Calculated properties

formula	space group	system	method	remark	result
Pt-Co-Pd-Ni compound PtCo₂PdNi₄	#47	-0.5% uniaxial strain along [100]	MS-PBEl	doubtful: the cells may be in different spin or electronic states, so their differences needn't come from the stated change	net magnetization 0.96 μB/atom
calcite-type manganous carbonate	-	-2% uniaxial strain along [0001]	MACE-MPA-0 (machine-learned potential)	-	strain energy 1.422 meV per atom; σ (uniaxial, tension positive) -2.067 GPa
barium lead telluride BaPb₄Te₅	#71	-	SOGGA	doubtful	reciprocal of the direction-averaged inverse hole effective mass 0.174 mₑ
Y-Co-Au compound Y₃Co₇Au₂	#166	-	MACE-MPA-0 (machine-learned potential)	-	volume 16.0 Å³ per atom
niobium cobalt boride NbCo₃B₂	#191	-	HSE12s	without LO-TO splitting	top zone-centre optical mode 733 cm^-1
lead molybdenum fluoride PbMoF₆	#149	-	sX-LDA	-	calculated Eg 2.13 eV
calcium hafnium iron oxide Ca₂HfFeO₆	#225	on the lattice of Ba2HfFeO6	HSE12	-	maximum local spin moment 1.860 μ_B
Ca-Zn compound CaZn	#221	-	PET-OMAD-S (machine-learned potential)	-	longitudinal wave speed cL in a polycrystal 4.354 km s⁻¹; polycrystalline transverse sound velocity 2.588 km s⁻¹; Debye temperature from elastic constants 297.8 K